- 4H-silicon carbide, P-C pair (P$_{Si}$–C$_{Si}$), in its lowest form at each charge: HSE06 (remark: a charge isn't stable at this strain; not checked against measurements) E$_{form}$(ε$_{biax}$ = -2%) − E$_{form}$(ε$_{biax}$ = 0), (001) plane, q = -1, E$_{F}$ = E$_{V}$ -356 meV
- monoclinic zirconia [P2$_{1}$/c], Ge-Cl pair (Ge$_{Zr}$–Cl$_{O}$), in its lowest form at each charge: HSE06 (remark: it may have changed its form; not checked against measurements) E$_{form}$(ε$_{biax}$ = -2%) − E$_{form}$(ε$_{biax}$ = 0), (001) plane, q = +1, E$_{F}$ = E$_{V}$ -287 meV